DFT results

Task: estimate the SevenNet-l3i5 (machine-learned potential) result for P4PdSn3 [#121].
Answer: modulus of rigidity (Hill average) 8.56 GPa, VRH-averaged elastic modulus E 24.50 GPa, C11 70.16 GPa, C12 54.14 GPa, C13 52.59 GPa and C33 70.38 GPa